## Sr3Hg3Sb4 (space group #220)
r²SCAN results
net magnetic moment μ: 0.00 μB per atom

## MoO(SO4) (space group P4/n)
r2SCAN+D4 results
net magnetic moment μ: 0.00 μB per atom

## Ge3Si2As (space group #166)
r2SCAN+D4 results
net magnetic moment μ: 0.00 μB per atom

## Ba2SrWO6 (space group #148)
HSE results
net magnetic moment μ: 0.00 μB per atom

## SiP3H (space group #146)
r²SCAN results
net magnetic moment μ: 0.00 μB per atom

## RhAsSe (space group #198)
r²SCAN results
net magnetic moment μ: 0.00 μB per atom

## Sr3Cu26O16 (space group R32)
r2SCAN+U results
net magnetic moment μ: 0.00 μB per atom

## SiO2 (space group P42/n)
r²SCAN results
net magnetic moment μ: 0.00 μB per atom

## CuAuInGaTe4 (space group #82)
HSE results
net magnetic moment μ: 0.00 μB per atom

## Ba3ScBi3 (space group #12)
r²SCAN results
net magnetic moment μ: 0.00 μB per atom

## ordered Ga0.75Al1.25O3 (space group #146)
HSE results
net magnetic moment μ: 0.00 μB per atom

## Ti2SiO5 (space group #141)
r²SCAN results
net magnetic moment μ: 0.00 μB per atom

## Sc2ZrCdB4 (space group P-6m2)
r²SCAN results
remark: the magnetic order is undecided
net magnetic moment μ: 0.07 μB per atom

## BeZrN2 (space group #156)
r²SCAN results
net magnetic moment μ: 0.00 μB per atom

## wurtzite MgO
r²SCAN results
net magnetic moment μ: 0.00 μB per atom

## Ra2PbTiO6 (space group #225)
r²SCAN results
net magnetic moment μ: 0.00 μB per atom

## ScGaO3 (space group P63cm)
r²SCAN results
net magnetic moment μ: 0.00 μB per atom

## SrCdO2 (space group I41/amd)
r²SCAN results
net magnetic moment μ: 0.00 μB per atom

## HgIn2S4 (space group #82)
r2SCAN+rVV10 results
net magnetic moment μ: 0.00 μB per atom

## Hf5O2N5 (space group #12)
r²SCAN results
net magnetic moment μ: 0.00 μB per atom

## Cs2CuO2 (space group #71)
r2SCAN+U results
net magnetic moment μ: 0.00 μB per atom

## LiZrPtIn (space group #216)
HSE results
net magnetic moment μ: 0.00 μB per atom

## SrAgSF (space group P4/nmm)
r²SCAN results
net magnetic moment μ: 0.00 μB per atom

## Ba3ScRuO6 (space group #167)
r²SCAN results
remark: the magnetic order is undecided
net magnetic moment μ: 0.09 μB per atom

## ScSbO3 (space group Pnma)
r²SCAN results
net magnetic moment μ: 0.00 μB per atom

## SnTa2O6 (space group P4)
r²SCAN results
net magnetic moment μ: 0.00 μB per atom

## enargite Cu3AsS4
r²SCAN results
net magnetic moment μ: 0.00 μB per atom

## CuHfZr3Ta3O16 (space group #1)
r²SCAN results
net magnetic moment μ: 0.00 μB per atom

## Al2O (space group #69)
HSE06+D3 results
net magnetic moment μ: 0.00 μB per atom

## stannite CuZn2GaSe4 (space group #121)
r2SCAN+rVV10 results
net magnetic moment μ: 0.00 μB per atom

## HOF (space group #19)
r2SCAN+rVV10 results
net magnetic moment μ: 0.00 μB per atom

## K3Bi2InS6 (space group #166)
r2SCAN+rVV10 results
net magnetic moment μ: 0.00 μB per atom